Compound & System & Method & Remark & Result \\
\hline
amorphous InGaZnO$_{4}$ with a low mass density of 5.24 g cm⁻³ & H atom (of a hydroxyl; nearest O at 0.975 and 2.34 Å; its O has Ga at 1.89 Å (which has 4 O), In at 2.31 Å (4 O)) at interstitial H (charge -1; as a hydroxyl; nearest metals Ga at 2.5 Å, In at 2.8 Å, Zn at 3.1 Å, Ga at 3.2 Å and Zn at 5.4 Å) & HSE06 on r²SCAN geometries & such values missed their lab check, which had only other elements; a learned potential made the glass; it may ionize in a larger cell; metals trap two of the electrons, and in HSE06 such forms are almost never as stable as charge +1; includes a lasting rearrangement of the glass & ²H quadrupole coupling constant C_Q 0.272 MHz; quadrupolar asymmetry parameter η$_{Q}$ 0.04 \\
low quartz (silicon(IV) oxide) & nitrogen interstitial, overall spin moment 1 μB when the defect charge is -2, 0 μB when it is -3, metastable arrangement when it is -3 & HISS & one charge is never the lowest (negative U); an unsure charge correction; one vibration describes it poorly; such values missed their lab check & electron–phonon coupling strength (Huang–Rhys factor) in charge state -2, from the geometry of charge state -3 93; ħΩ (charge -2, -2/-3 configuration coordinate) 21 meV; electron–phonon coupling strength (Huang–Rhys factor) in charge state -3, from the geometry of charge state -2 66; ħΩ (charge -3, -2/-3 configuration coordinate) 30 meV; free-to-bound emission linewidth at 0 K (hole capture in charge state -3) 0.55 eV \\
a-HfO$_{2}$ (6.7 OH/nm²) & reaction HfCp(OMe)3 → Hf(C5H5)(OMe)2* + OMe* (HfCp(OMe)3 = (cyclopentadienyl)trimethoxohafnium), A = 1.19 nm², P = 10 Pa & transition-state theory on rev-vdW-DF2//r²SCAN+rVV10 & this method missed its lab check on sticking probabilities; a lower path may exist; one patch of a glass that a learned potential made; the product can fall back, so it assumes a further step that takes 1 s; with estimated vibrations & log10 of the net turnover frequency in s⁻¹ at 150 °C, neglecting competing reactions -3.2; log10 of the net turnover frequency in s⁻¹ at 250 °C, neglecting competing reactions -2.8; log10 of the net turnover frequency in s⁻¹ at 350 °C, neglecting competing reactions -5.3; log10 of the net turnover frequency in s⁻¹ at 450 °C, neglecting competing reactions -7.3 \\
bare NiSi(010), in the setting Pnma, whose b is the shortest axis & N atom (in N2; bonded to N, and to Ni of the surface) of reacted N2O (split into N2 (on Ni) and O (on Si)), coverage 0.89 per nm² & RPBE ΔSCF on r²SCAN+rVV10 geometries & its lab check passed, but had no case like this; the thin slab distorts; the surface is metastable, as it has a lower form; other products may be lower & N 1s BE (vs. E$_{F}$, one-point calibration to experiment) 400.28 eV \\
CH$_{3}$C(C)CHC(CH$_{2}$)CH$_{3}$(ads) → CH$_{3}$C(C)CHC(CH)CH$_{3}$(ads) + H(ads) on the Ru(0001) surface & - & r²SCAN+rVV10//rev-vdW-DF2 & not checked against measurements & ΔE$_{rxn}$ (species adsorbed separately) -0.60 eV \\
chlorine-passivated silicon (001) 2×1 surface having SB steps with rebonded edge atoms & reaction Ge2H6(g) + Cl* → GeH3* + GeH3Cl(g) (exchange with a surface group; the two bonds swap partners) at a surface Si atom that is rebonded to a step, 4.73 nm² surface cell & transition-state theory on HSE06-D3(BJ)//r²SCAN+rVV10 with a ωB97M-V cluster correction & not checked against measurements & log10 of the reaction rate per free site in s⁻¹ from the gas at 1 Torr and 400 °C -13.2; log10 of the reaction rate per free site in s⁻¹ from the gas at 1 Torr and 600 °C -9.8; log10 of the reaction rate per free site in s⁻¹ from the gas at 1 Torr and 800 °C -7.6; log10 of the reaction rate per free site in s⁻¹ from the gas at 1 Torr and 1000 °C -6.0; log10(k/s⁻¹) from the adsorbed state at 400 °C -5.0; log10(k/s⁻¹) from the adsorbed state at 600 °C -1.1 \\
ring opening of adsorbed cyclo[C(C)CCHCHCH] to adsorbed CCHCHCHCC on the mixed Al/Sc-terminated Al$_{3}$Sc(111) surface & - & rev-vdW-DF2 & this method missed its lab check & energy barrier for the surface reaction from the adsorbed initial state 0.74 eV \\